CdVO<sub>3</sub>Cl [Pnma]
functional: r2SCAN+rVV10
formation energy: -2.0 eV per atom

Na<sub>2</sub>SbOF<sub>5</sub> [Pmn2<sub>1</sub>]
functional: derived from HSE06, and from the study of self-trapping (r2SCAN+rVV10, with the carrier's self-interaction removed), with any spin-orbit correction
theoretical band gap, with any spin-orbit shift, less the depth of the self-trapped hole's level: 1.68 eV